oxygen vacancy in amorphous In–Ga–Zn–O (In:Ga:Zn = 2:1:1); HISS + transition-state theory with r2SCAN prefactors (remark: a learned potential made the glass; not checked against measurements); standard deviation among samples of the activation energy of the defect diffusivity D, charge +2, 100 to 400 °C: 0.30 eV
O-site vacancy in the amorphous phase of InGaZnO4; HSE06 + transition-state theory with r2SCAN prefactors (remark: a learned potential made the glass; not checked against measurements); standard deviation among samples of the activation energy of the defect diffusivity D, charge +2, 100 to 400 °C: 0.16 eV
an O vacancy in amorphous In-Ga-Zn oxide (In:Ga:Zn = 3:2:1); r2SCAN + transition-state theory (remark: a learned potential made the glass; not checked against measurements); standard deviation among samples of the activation energy of the defect diffusivity D, charge +2, 100 to 400 °C: 0.15 eV
interstitial H in amorphous In-Ga-Zn oxide (In:Ga:Zn = 1:3:6); DD-PBE0 + transition-state theory with r2SCAN prefactors (remark: a learned potential made the glass; the activation energy is too high, to judge by measurements); standard deviation among samples of the activation energy of the defect diffusivity D, charge +1, 100 to 400 °C: 0.11 eV
vacant O site in amorphous Ga–Zn oxide (Ga:Zn = 1:1); HSE06 + transition-state theory with r2SCAN prefactors (remark: a learned potential made the glass; not checked against measurements); standard deviation among samples of the activation energy of the defect diffusivity D, charge +2, 100 to 400 °C: 0.25 eV
oxygen vacancy in amorphous In–Ga–Zn–O (In:Ga:Zn = 3:1:2); HISS + transition-state theory with r2SCAN prefactors (remark: a learned potential made the glass; not checked against measurements); standard deviation among samples of the activation energy of the defect diffusivity D, charge +2, 100 to 400 °C: 0.30 eV